Simulation summary

formula  case  functional  remark  mean O-Cu ICOHP (added O bonded to 4 Cu, with at least one of those over 0.6 Å above it) [eV]  mean O-Cu bond order ICOBI (added O bonded to 4 Cu, with at least one of those over 0.6 Å above it)
Cu(111) + 9.1 O/nm² (adsorbed on the bare surface)  0.66 nm² slab cell  r2SCAN+rVV10  a rebuilt layer, which a real surface needn't reach; from a provisional projection  -2.31  0.29